Simulation summary

Formula & Symmetry & System & Theory & Remark & Result & lab value \\
\hline
LaScRhSi2 & I-4m2 & neutral Rh-on-Sc antisite, 25-atom cell, from the pure elements & HSE06 & doubtful: it includes the strain energy of another functional's geometry & E$_{form}$ -0.7 eV & - \\
InGa$_{3}$P$_{3}$As & Amm2 & neutral point defect P$_{\mathrm{In}}$, 32-atom simulation cell, with respect to the elemental phases & r2SCAN & - & E$_{form}$ 2.7 eV & - \\
PbCd2SeTe2 & Cm & (010) surface, 9.0 Å film & PBEsol & - & ionization energy 5.0 eV & - \\
CuHg$_{2}$AlTe$_{4}$ & Pmn2$_{1}$ & point defect As$_{\mathrm{Te}}$ (site 1 of 3), 6.25% As doping & r2SCAN & - & unit-cell edge length a 8.757 Å; cell parameter along the b axis 7.681 Å; c-axis length 7.294 Å; ⟨d$_{NN}$⟩ (dopant site, 4-fold coordination) 2.479 Å; atomic volume change ΔΩ/Ω$_{0}$ -1.646 % & - \\
YSc2RhAl3Si2 & Amm2 & neutral Y-on-Al antisite (site 2 of 2), 36-atom cell & r2SCAN+D3(BJ)+SOC & - & average DOS within approximately ±0.4 eV of the Fermi level 0.379 states/eV per atom & - \\
Hf$_{4}$Nb$_{2}$C$_{3}$N$_{3}$ & P2/m & neutral point defect V$_{\mathrm{Hf}}$ (site 2 of 2), 24-atom simulation cell, with respect to the elemental phases & MACE-MPA-0 (machine-learned potential) & - & E$_{form}$ 4.8 eV & - \\
Mn$_{2}$Fe$_{4}$Ga$_{2}$C & P4/mmm & - & N12 & - & average DOS within approximately ±0.4 eV of the Fermi level 0.802 states/eV per atom; spin polarization near E$_{F}$ -41.28 %; largest on-site spin moment 2.197 Bohr magnetons & - \\
MgGaAs & C2 & - & r2SCAN & - & theoretical smallest valence-to-conduction band gap at the same k-point 0.504 eV & - \\
C49 zirconium disilicide(100) & - & 9.2 Å thick film & PBEsol & - & workfunction 4.4 eV & ZrSi2 (Cmcm): work function 3.95 eV \\
Y$_{2}$VIr$_{3}$ & R$\bar{3}$m & - & r2SCAN+SOC & - & average DOS within approximately ±0.4 eV of the Fermi level 0.576 states/eV per atom & - \\
NiZnAs & F$\bar{4}$3m & point defect Pd$_{\mathrm{Ni}}$, on 1 of 8 sublattice sites & r2SCAN & - & substitution energy -0.1 eV & - \\
YGaF$_{6}$ & Fm$\bar{3}$m & - & r2SCAN & - & ΔH$_{f}$ -3.7 eV per atom & - \\
IrRh$_{2}$Al$_{3}$(101) & P4/mmm & 11.3 Å thick film & PBEsol & - & workfunction 4.1 eV & - \\
Ru$_{2}$Ni$_{3}$Al$_{3}$Si$_{2}$ & Amm2 & - & r2SCAN & - & Debye temperature from elastic constants 550.6 K & - \\
Au$_{8}$CuIn$_{2}$(001) & Immm & 11.8 Å thick film & HSE06 & doubtful: it includes the strain energy of another functional's geometry & surface energy σ 0.8 J/m² & - \\
HfTiGe & I4/mmm & neutral point defect B$_{\mathrm{i}}$, 30 atoms per supercell & r2SCAN+SOC & - & average DOS within approximately ±0.4 eV of the Fermi level 0.690 states/eV per atom & - \\
Y$_{2}$Pd$_{2}$In(100) & P4/mbm & 15.3 Å thick film & r2SCAN+SOC & - & workfunction 3.2 eV & - \\
CsCuS & Cmcm & P substituting for S, 1 in 12 & PBEsol & - & total magnetization of the cell 1 Bohr magnetons; largest on-site spin moment 0.247 Bohr magnetons & - \\
Mn$_{2}$Cr$_{3}$FeO$_{8}$ & R$\bar{3}$m & neutral point defect V$_{\mathrm{Cr}}$, 28-atom simulation cell, with respect to the elemental phases & PBEsol & - & E$_{form}$ 3.1 eV & - \\
PbB$_{2}$Se$_{4}$(100) & I422 & 3.7 Å thick film & r2SCAN+rVV10 & - & surface energy σ 0.4 J/m² & - \\
Ag$_{2}$In$_{2}$GaSn$_{3}$ & C222 & - & HSE06 & doubtful: it relaxed to a cell whose proportions differ from the given one's by over 8% & average DOS within approximately ±0.4 eV of the Fermi level 0.344 states/eV per atom; formation energy referenced to the C222 phases of Ag$_{2}$In$_{3}$Sn$_{3}$ and Ag$_{2}$Ga$_{3}$Sn$_{3}$ 4.112 meV/atom & - \\
Fe5CoNi4 & - & (110) film, about 8 Å thick ({310} on the underlying tetragonal axes), with Pt for the outermost Fe & HSE06 & - & net spin moment 1.8 Bohr magnetons per atom & - \\
Ba$_{2}$Sr$_{2}$Pd & P4/mmm & neutral point defect V$_{\mathrm{Pd}}$, 30 atoms per supercell & r2SCAN & - & average DOS within approximately ±0.4 eV of the Fermi level 0.878 states/eV per atom & - \\
MgZn$_{2}$SSe$_{2}$(100) & Imm2 & 9.9 Å thick film & N12 & - & electron affinity (EA) 3.3 eV & - \\